DLPNO-CCSD(T)/CBS//B3LYP-D4 plus ωB97M-V/SMD solvation predicts that wet-chemical oxidation of the Si-Si bond in the silicon model cluster SiH3-SiH3 by aqueous H2O2 (4 further explicit waters, etchant at 1 mol/L, multistep oxidation) (remark: this method missed its lab check) has an overall free-energy barrier ΔG‡ (25 °C, largest climb from the reactants or any earlier minimum) of 128.4 kJ mol⁻¹ and a decadic logarithm of the Eyring–Polanyi rate per bond in s⁻¹ at 25 °C with etchant at 1 mol dm⁻³ of -9.7.

ωB97M-V/SMD//B3LYP-D4 predicts that the aqueous oxidation of the Si-H bond of SiH2(CH3)-H (a cluster model of hydrogen-rich SiC or SiCO) by peracetic acid (3 further explicit waters, etchant at 1 mol/L, multistep oxidation) (remark: this method missed its lab check) has an overall free-energy barrier ΔG‡ (25 °C, largest climb from the reactants or any earlier minimum) of 141.8 kJ mol⁻¹, a decadic logarithm of the Eyring–Polanyi rate per bond in s⁻¹ at 25 °C with etchant at 1 mol dm⁻³ of -12.0 and a log_10 of the second-order transition-state theory rate constant per bond in M⁻¹ s⁻¹ (25 °C, dilute limit) of -12.0.

DLPNO-CCSD(T)/CBS//B3LYP-D4 plus ωB97M-V/SMD solvation predicts that aqueous etching of the Si-P bond in a SiH2(OH)-PH2 cluster modelling P-doped silicon by anionic NH2O⁻ (3 further explicit waters, etchant at 1 mol/L, associative path) (remark: this method missed its lab check) has an overall free-energy barrier ΔG‡ (25 °C, largest climb from the reactants or any earlier minimum) of 37.8 kJ mol⁻¹ and a decadic logarithm of the Eyring–Polanyi rate per bond in s⁻¹ at 25 °C with etchant at 1 mol dm⁻³ of 6.2.

PBE0-D3(BJ)/SMD//B3LYP-D4 gives the cleavage of the Ti-O bond in Ti(OSiH3)2(OH)-OSiH3 (a model cluster for Ti silicate) by aqueous HF (3 further explicit waters, etchant at 1 mol/L, a path on which the metal first binds the new group) (remark: this method missed its lab check; the metal has fewer neighbors than in many solids, so may react far more easily than its film; the metal may hold too few waters; ωB97M-V's barriers on metals are below measured ones; forms with a further bridge, which can be much lower, were left out) an overall free-energy barrier ΔG‡ (25 °C, largest climb from the reactants or any earlier minimum) of 46.7 kJ mol⁻¹ and a decadic logarithm of the Eyring–Polanyi rate per bond in s⁻¹ at 25 °C with etchant at 1 mol dm⁻³ of 4.6.

LC-ωPBE-D3(BJ)/SMD//B3LYP-D4 gives the aqueous oxidation of the Ge-Ge bond of GeH(GeH3)(OH)-GeH3 (a cluster model of germanium) by H2SO5 (3 further explicit waters, etchant at 1 mol/L, its parts already together, multistep oxidation) (remark: this method missed its lab check; B3LYP-D4 and ωB97M-V disagree, so the saddle may be misplaced; ωB97M-V's barriers for Ge and SiGe are far above those from measured etch rates) an overall free-energy barrier ΔG‡ (25 °C, largest climb from the reactants or any earlier minimum) of 124.7 kJ mol⁻¹ and a lg(k/s⁻¹) per bond from Eyring theory at 25 °C and c(preassociated etchant) = 1 mol/L of -9.1.

r2SCAN-D4/SMD//B3LYP-D4 predicts that the aqueous-phase scission of the Si-C linkage by HF with H3O⁺ in the Si(OH)F2-CH3 cluster representing a low-κ organosilicate dielectric (3 further explicit waters, etchant at 1 mol/L, its parts already together, an alternative to the lowest path found, associative path) (remark: this method missed its lab check) has an overall free-energy barrier ΔG‡ (25 °C, largest climb from the reactants or any earlier minimum) of 138.5 kJ mol⁻¹.

ωB97M-V/SMD//B3LYP-D4 predicts that the Si-O bond-breaking step in wet etching of SiO2 (modeled by the Si(OH)2F-OSi(OH)3 cluster) by liquid water (1 further explicit water, in pure water, an alternative to the lowest path found, associative path) (remark: this method missed its lab check) has an overall free-energy barrier ΔG‡ (25 °C, largest climb from the reactants or any earlier minimum) of 81.5 kJ mol⁻¹.

r2SCAN-D4/SMD//B3LYP-D4 predicts that breaking of the Si–N bond in the SiCN model compound Si(CH3)3-NHSiH3 by the HO2⁻ ion (its O–O bond remaining unbroken) under aqueous conditions (3 further explicit waters, etchant at 1 mol/L, direct path with no adduct) (remark: this method missed its lab check; ωB97M-V's Si-N barriers are far below those from measured etch rates) has an overall free-energy barrier ΔG‡ (25 °C, largest climb from the reactants or any earlier minimum) of 74.1 kJ mol⁻¹ and a decadic logarithm of the Eyring–Polanyi rate per bond in s⁻¹ at 25 °C with etchant at 1 mol dm⁻³ of -0.2.